Computed values

| compound | symmetry | theory | result |
|---|---|---|---|
| Ga2 Na2 Te3 | C2/m, no. 12 | r2SCAN+rVV10 | E_above_hull 0.0 meV/atom; cohesion energy 3.01 eV/atom; density 4.61 g/cm^3; formation energy per atom including spin-orbit coupling -0.741 eV/atom |
| La3Ge2S8Cl | C2/c | r2SCAN meta-GGA | E_above_hull 0.0 meV/atom; cohesion energy 4.86 eV/atom; density 4.08 g/cm^3 |
| LiMgHgBi | F-43m | r2SCAN meta-GGA | E_above_hull 70 meV/atom; cohesion energy 1.84 eV/atom; density 8.00 g/cm^3; formation energy per atom including spin-orbit coupling -0.333 eV/atom |
| Br3 Ca2 Sb1 Yb1 | P4/mmm, no. 123 | r2SCAN+rVV10 | E_above_hull 20 meV/atom; cohesion energy 3.89 eV/atom; density 4.63 g/cm^3; formation energy per atom including spin-orbit coupling -1.881 eV/atom |